At the r2SCAN+D3(BJ)-ATM level, tetragonal Rh2LaB2C in #139 shows an average volume per atom of 12.9 A^3/atom.
At the MACE-MPA-0 (machine-learned potential) level, cubic Zn6Zr in #225 shows an average volume per atom of 18.6 A^3/atom.
At the mBEEF level, rhombohedral Cu3IrMg2 in #166 shows an average volume per atom of 14.2 A^3/atom.
According to r2SCAN+D3(BJ), NiAs-type MgSe in #194 (+1.5% equibiaxial strain in (0001)) has an average volume per atom of 20.5 A^3/atom.